PBE gives Ni3IrGeSi3 (Pm) a ⟨d⟩ from the Ir site to its 10 NNs of 2.593 Å. PBE gives Ir3PtSiGe3 (Pm) a ⟨d⟩ from the Ir site to its 10 NNs of 2.718 Å.